formula & system & functional & remark & switching-induced shift of the electron injection barrier (P away from minus toward the electrode) [eV] \\
\hline
hexagonal wurtzite AlN(0001) slab between the Nb-terminated (111) surfaces of two NbN electrodes shorted together & single-domain film of 8 cation layers, sharp interfaces, rocksalt NbN electrodes strained to the film lattice & PBEsol on r²SCAN+rVV10 geometries & the same calculation in r2SCAN+rVV10 missed its lab check; an electrode reconstructed; includes any change in the interface's bonding & 0.49 \\